DFT results

monoclinic ZrO₂, point defect Co_Zr, charge -2, spin 3/2, about C1 symmetry, nucleus: O with 3 Zr at 2.10 to 2.22 Å and 1 Co at 2.25 Å, 2.25 Å from the atom with the most spin by r2SCAN on HSE06 geometries (remark: in a test radical the isotropic part was over 25% off the all-electron value) => isotropic ¹⁷O hyperfine constant A_iso -10.2 MHz, anisotropic ¹⁷O hyperfine coupling constant b (A∥ = a + 2b) -2.68 MHz
rutile SnO2 in P42/mnm, N on O's site next to Sb on Sn's site, charge +1, spin 1/2, about Cs symmetry, nucleus: O with 1 Sb at 2.00 Å and 2 Sn at 2.12 Å, 2.85 Å from the atom with the most spin, mean of 2 alike by DD-PBE0 on HSE06 geometries => isotropic ¹⁷O hyperfine constant A_iso -3.07 MHz, anisotropic ¹⁷O hyperfine coupling constant b (A∥ = a + 2b) -3.37 MHz, nuclear quadrupole coupling constant of ¹⁷O 6.89 MHz, net spin within the atom's Voronoi cell 0.017 electrons
rutile TiO2 in P42/mnm, Mg on Ti's site next to a vacancy of O, charge -1, spin 1/2, about C1 symmetry, nucleus: O with 3 Ti at 1.88 to 2.05 Å, 2.05 Å from the atom with the most spin, mean of 2 alike by DD-PBE0 on HSE06 geometries => isotropic ¹⁷O hyperfine constant A_iso 4.70 MHz, anisotropic ¹⁷O hyperfine coupling constant b (A∥ = a + 2b) -2.10 MHz, nuclear quadrupole coupling constant of ¹⁷O 1.29 MHz, net spin within the atom's Voronoi cell 0.013 electrons
monoclinic HfO2 in P21/c, Ca on Hf's site, charge -1, spin 1/2, about C1 symmetry, nucleus: O with 2 Hf at 1.96 to 2.04 Å and 1 Ca at 2.20 Å, 2.93 Å from the atom with the most spin by r2SCAN on HSE06 geometries (remark: this charge is never the stable one; in a test radical the isotropic part was over 25% off the all-electron value) => isotropic ¹⁷O hyperfine constant A_iso -6.09 MHz, anisotropic ¹⁷O hyperfine coupling constant b (A∥ = a + 2b) -5.04 MHz
α-quartz SiO2 in P3221, Al on Si's site next to Zr on Si's site, charge 0, spin 1/2, about C1 symmetry, nucleus: O with 1 Al at 1.80 Å and 1 Zr at 2.03 Å, with the most spin by PBEsol on HSE06 geometries (remark: HSE06, which gave the structure, may spread the hole too far) => isotropic ¹⁷O hyperfine constant A_iso -22.2 MHz, anisotropic ¹⁷O hyperfine coupling constant b (A∥ = a + 2b) -78.3 MHz, nuclear quadrupole coupling constant of ¹⁷O -8.95 MHz, net spin within the atom's Voronoi cell 0.537 electrons
monoclinic Ga₂O₃, point defect Pd_Ga, charge -1, spin 1, on the Ga site with 6 O at a mean 2.00 Å, about Cs symmetry, nucleus: O with 3 Ga at 1.84 to 2.03 Å and 1 Pd at 2.17 Å, 2.17 Å from the atom with the most spin, mean of 3 alike by PBEsol on HSE06 geometries => isotropic ¹⁷O hyperfine constant A_iso -31.6 MHz, anisotropic ¹⁷O hyperfine coupling constant b (A∥ = a + 2b) -8.12 MHz, nuclear quadrupole coupling constant of ¹⁷O -2.64 MHz, net spin within the atom's Voronoi cell 0.099 electrons
tetragonal TiSrO₃, point defect Pt_Ti, charge +1, spin 1/2, about C1 symmetry, nucleus: O with 1 Pt at 1.94 Å, 1 Ti at 2.04 Å and 3 Sr at 2.66 to 2.78 Å, 1.94 Å from the atom with the most spin by PBEsol on HSE06 geometries (remark: some of the distortion may be the host's own) => isotropic ¹⁷O hyperfine constant A_iso -3.52 MHz, anisotropic ¹⁷O hyperfine coupling constant b (A∥ = a + 2b) -17.2 MHz, nuclear quadrupole coupling constant of ¹⁷O -6.24 MHz, net spin within the atom's Voronoi cell 0.115 electrons
ZrHfO₄ in Pc, No. 7, (Mg_Hf–Si_Hf) defect complex, polar orthorhombic phase, Hf and Zr in alternate (001) planes, charge -1, spin 1/2, about C1 symmetry, nucleus: O with 1 Si at 1.60 Å and 1 Zr at 2.20 Å, 2.72 Å from the atom with the most spin by PBEsol on HSE06 geometries (remark: this charge is never the stable one) => isotropic ¹⁷O hyperfine constant A_iso -7.36 MHz, anisotropic ¹⁷O hyperfine coupling constant b (A∥ = a + 2b) -10.5 MHz, nuclear quadrupole coupling constant of ¹⁷O -3.78 MHz, net spin within the atom's Voronoi cell 0.064 electrons
corundum (Al₂O₃), (Mg_Al–Cuᵢ) defect complex, charge -1, spin 1/2, about C3 symmetry, nucleus: O with 4 Al at 1.85 to 1.98 Å, 3.39 Å from the atom with the most spin, mean of 3 alike by DD-PBE0 on HSE06 geometries (remark: this charge is never the stable one) => isotropic ¹⁷O hyperfine constant A_iso -5.09 MHz, anisotropic ¹⁷O hyperfine coupling constant b (A∥ = a + 2b) -0.47 MHz, nuclear quadrupole coupling constant of ¹⁷O 2.62 MHz, net spin within the atom's Voronoi cell 0.004 electrons
MgO in Fm-3m, Tc on Mg's site, charge 0, spin 1/2, about D4h symmetry, nucleus: O with 5 Mg at 2.03 to 2.09 Å and 1 Tc at 2.21 Å, 2.21 Å from the atom with the most spin, mean of 2 alike by PBEsol on HSE06 geometries => isotropic ¹⁷O hyperfine constant A_iso 0.27 MHz, anisotropic ¹⁷O hyperfine coupling constant b (A∥ = a + 2b) 0.01 MHz, nuclear quadrupole coupling constant of ¹⁷O -2.63 MHz, net spin within the atom's Voronoi cell -0.004 electrons
zircon-type HfSiO₄, point defect Sc_Hf, charge +1, spin 1, about C1 symmetry, nucleus: O with 1 Si at 1.65 Å and 2 Hf at 2.18 to 2.28 Å, 4.39 Å from the atom with the most spin by PBEsol on HSE06 geometries (remark: a lower, rearranged state exists) => isotropic ¹⁷O hyperfine constant A_iso -10.4 MHz, anisotropic ¹⁷O hyperfine coupling constant b (A∥ = a + 2b) -16.8 MHz, nuclear quadrupole coupling constant of ¹⁷O 2.64 MHz, net spin within the atom's Voronoi cell 0.214 electrons
alpha-quartz GeO₂, (Y_Ge–Hᵢ) defect complex, charge +1, spin 1/2, about C1 symmetry, nucleus: O with 1 Ge at 1.70 Å and 1 Y at 2.06 Å, 3.0 Å from the atom with the most spin by HSE06 (remark: a lower, rearranged state exists) => isotropic ¹⁷O hyperfine constant A_iso -4.78 MHz, anisotropic ¹⁷O hyperfine coupling constant b (A∥ = a + 2b) -3.24 MHz, nuclear quadrupole coupling constant of ¹⁷O -5.93 MHz, η_EFG 0.19, net spin within the atom's Voronoi cell 0.017 electrons, spin-up minus spin-down s occupation in the atom's PAW sphere 0.001 electrons